strontium tantalum oxide (Sr$_2$Ta$_5$O$_9$) (P4/mmm, no. 123) / r²SCAN / computed band gap E$_g$: 0.0 eV